[BEEF-vdW on rev-vdW-DF2 geometries] bare tetragonal SrTiO3(001), TiO2-ended, ordered monolayer of the alcohol C8H18O (R-OH → RO* + H*, R = octyl, H* on a surface anion), coverage 3.3 molecules nm⁻², 1 per surface cell (remark: not checked against measurements): average reaction energy per adsorbate (uncoated surface and gas as reference, negative = favourable) = -1.73 eV
[r2SCAN+rVV10 on rev-vdW-DF2 geometries] clean Pt(111), ordered monolayer of the phosphonic acid C6H2F5O3P (R-PO(OH)2 → RPO3H* + ½ H2, R = pentafluorophenyl), coverage 4.28 molecules nm⁻², 2 per surface cell (remark: not checked against measurements): average reaction energy per adsorbate (uncoated surface and gas as reference, negative = favourable) = -1.45 eV, work function Φ of the uncoated substrate = 5.84 eV
[optB88-vdW on rev-vdW-DF2 geometries] monoclinic ZrO2(-111) hydroxylated to 4.5 bridging OH nm⁻², ordered monolayer of the silanetriol C10H7F17O3Si (O-H* + R-Si(OH)3 → O-Si(OH)2R* + H2O, R = 1H,1H,2H,2H-perfluorodecyl), coverage 2.25 molecules nm⁻², 1 per surface cell (remark: not checked against measurements; the silanes aren't cross-linked; protons moved, so the layer isn't quite the equation's product; includes a rearrangement of the surface): average reaction energy per adsorbate (uncoated surface and gas as reference, negative = favourable) = -2.68 eV
[r2SCAN+rVV10 on rev-vdW-DF2 geometries] bare β-Ga2O3(010), ordered monolayer of the phosphonic acid C8H19O3P (R-PO(OH)2 → RPO3H* + H*, R = octyl, H* on a surface anion), coverage 1.46 molecules nm⁻², 1 per surface cell (remark: not checked against measurements; the uncoated surface has a lower, rebuilt form; protons moved, so the layer isn't quite the equation's product): average reaction energy per adsorbate (uncoated surface and gas as reference, negative = favourable) = -5.55 eV